We ran r2SCAN on ZnSiF6 (P-31c) and found that its DOS effective mass m_d* of the conduction band is 0.57 m_0, its electron effective density of states (Nc) at 300 K is 1.1e+19 cm⁻³, its energy of the next conduction band above the lowest one is 1.63 eV, its hole effective mass m_h* is 5.5 m_0, its density-of-states mass m_d* for holes is 8.6 m_0 and its N_V (300 K) is 6.3e+20 cm⁻³.

We ran r2SCAN+U on V2Si4O11 (P-1, No. 2) and found that its DOS effective mass m_d* of the conduction band is 28 m_0, its electron effective density of states (Nc) at 300 K is 3.6e+21 cm⁻³, its energy offset of the next same-spin conduction band is 0.03 eV, its density-of-states mass m_d* for holes is 26 m_0, its N_V (300 K) is 3.3e+21 cm⁻³ and its valence-band separation E_v1 − E_v2 within the VBM spin channel is 0.06 eV.

When Bi2ZnCrO6 (P1, No. 1) is calculated with r2SCAN+U, the DOS effective mass m_d* of the conduction band is 1.9 m_0, the electron effective density of states (Nc) at 300 K is 6.5e+19 cm⁻³, the energy offset of the next same-spin conduction band is 2.14 eV, the energy separation to the opposite-spin conduction band minimum is 1.61 eV, the hole effective mass m_h* is 2.8 m_0 and the density-of-states mass m_d* for holes is 3.1 m_0.

When Ba5As4 (Cmce, No. 64) is calculated with r2SCAN+rVV10, the DOS effective mass m_d* of the conduction band is 7.3 m_0, the electron effective density of states (Nc) at 300 K is 4.9e+20 cm⁻³, the energy of the next conduction band above the lowest one is 0.00 eV, the hole effective mass m_h* is 0.77 m_0, the density-of-states mass m_d* for holes is 0.92 m_0 and the N_V (300 K) is 2.2e+19 cm⁻³.

When Bi6TiV2O16 (C2, No. 5) is calculated with r2SCAN, the DOS effective mass m_d* of the conduction band is 2.0 m_0, the electron effective density of states (Nc) at 300 K is 6.9e+19 cm⁻³, the energy of the next conduction band above the lowest one is 0.44 eV, the hole effective mass m_h* is 5.2 m_0, the density-of-states mass m_d* for holes is 7.8 m_0 and the N_V (300 K) is 5.5e+20 cm⁻³.

When C8H7BrO (Cc) is calculated with r2SCAN+rVV10, the DOS effective mass m_d* of the conduction band is 16 m_0, the electron effective density of states (Nc) at 300 K is 1.6e+21 cm⁻³, the energy of the next conduction band above the lowest one is 0.00 eV, the hole effective mass m_h* is 31 m_0, the density-of-states mass m_d* for holes is 18 m_0 and the N_V (300 K) is 1.9e+21 cm⁻³.

We ran r2SCAN on LiHf(CO3)(PO4) (Pmn21, No. 31) and found that its DOS effective mass m_d* of the conduction band is 11 m_0, its electron effective density of states (Nc) at 300 K is 9.6e+20 cm⁻³, its energy of the next conduction band above the lowest one is 0.00 eV, its hole effective mass m_h* is 17 m_0, its density-of-states mass m_d* for holes is 12 m_0 and its N_V (300 K) is 1.1e+21 cm⁻³.

When Cs2Pa2S5 (Cmce) is calculated with r2SCAN+rVV10, the DOS effective mass m_d* of the conduction band is 8.4 m_0, the electron effective density of states (Nc) at 300 K is 6.1e+20 cm⁻³, the energy offset of the next same-spin conduction band is 0.00 eV, the energy separation to the opposite-spin conduction band minimum is 0.01 eV, the hole effective mass m_h* is 4.6 m_0 and the density-of-states mass m_d* for holes is 2.8 m_0.

We ran r2SCAN+rVV10 on Rb2NdPuTe4 (P2/m, No. 10) and found that its DOS effective mass m_d* of the conduction band is 12 m_0, its electron effective density of states (Nc) at 300 K is 1.1e+21 cm⁻³, its energy offset of the next same-spin conduction band is 0.00 eV, its hole effective mass m_h* is 1.9 m_0, its density-of-states mass m_d* for holes is 1.8 m_0 and its N_V (300 K) is 5.8e+19 cm⁻³.

We ran r2SCAN+rVV10 on Rb2NpI5Cl (I4mm, No. 107) and found that its DOS effective mass m_d* of the conduction band is 9.6 m_0, its electron effective density of states (Nc) at 300 K is 7.5e+20 cm⁻³, its energy offset of the next same-spin conduction band is 0.00 eV, its hole effective mass m_h* is 2.2 m_0, its density-of-states mass m_d* for holes is 5.2 m_0 and its N_V (300 K) is 3e+20 cm⁻³.

When SiO2 (I-42d, No. 122) is calculated with r2SCAN, the DOS effective mass m_d* of the conduction band is 0.55 m_0, the electron effective density of states (Nc) at 300 K is 1e+19 cm⁻³, the energy of the next conduction band above the lowest one is 3.09 eV, the hole effective mass m_h* is 4.3 m_0, the density-of-states mass m_d* for holes is 6.7 m_0 and the N_V (300 K) is 4.3e+20 cm⁻³.

We ran r2SCAN+rVV10 on C15H13BrO3S (P21, No. 4) and found that its DOS effective mass m_d* of the conduction band is 6.9 m_0, its electron effective density of states (Nc) at 300 K is 4.5e+20 cm⁻³, its energy of the next conduction band above the lowest one is 0.00 eV, its hole effective mass m_h* is 11 m_0, its density-of-states mass m_d* for holes is 9.5 m_0 and its N_V (300 K) is 7.4e+20 cm⁻³.